{"compound": "In₂GaAl₂P₅", "space_group": "R3m, No. 160", "method": "HSEsol", "calculated band gap [eV]": 1.85}